First-principles data

GGA-PBE gives the (11-20) surface of Si2CGe (space group P3m1) (8.7 Å film) a surface energy γ of 0.23 J/m2.

PET-MAD-S 1.6 (machine-learned potential) gives the (11-20) surface of In2PAs (space group P3m1) (4.2 Å film) a surface energy γ of 0.50 J/m2.

GGA-PBE gives the (001) surface of stolzite (PbWO4) (11.9 Å film) (remark: doubtful: it includes the strain energy of another functional's geometry) a surface energy γ of 0.27 J/m2.

MACE-MPA-0 (machine-learned potential) gives the (110) surface of fluorite-type LaH2 (9.9 Å film) a surface energy γ of 0.85 J/m2.

PET-OMAD-S (machine-learned potential) gives the (0001) surface of SnAl2 (space group P6222) (13.0 Å film) a surface energy γ of 0.54 J/m2.

r²SCAN predicts that the (11-20) surface of HgMg3S2Se2 (space group P3m1) (10.4 Å film) has a surface energy γ of 0.46 J/m2.

MACE-MPA-0 (machine-learned potential) gives the (010) surface of CoB (space group Pnma) (9.1 Å film) a surface energy γ of 2.61 J/m2.

vdW-DF-cx predicts that the (11-20) surface of PbSnSSe (space group R3m) (8.4 Å film) (remark: doubtful: it includes the strain energy of another functional's geometry) has a surface energy γ of 0.49 J/m2.

SevenNet-0 (machine-learned potential) predicts that the (010) surface of Ti2Nb3CN4 (space group Immm) (8.6 Å film) has a surface energy γ of 1.12 J/m2.

SevenNet-0 (machine-learned potential) predicts that the (100) surface of TaNb4Ru5 (space group C2/m) (13.2 Å film) has a surface energy γ of 1.52 J/m2.

GGA-PBEsol predicts that the (001) surface of MoPt2 (space group Immm) (8.3 Å film) has a surface energy γ of 2.67 J/m2.

GGA-PBE predicts that the (110) surface of eta-AuSn4 (space group Ccce) (5.8 Å film) has a surface energy γ of 0.34 J/m2.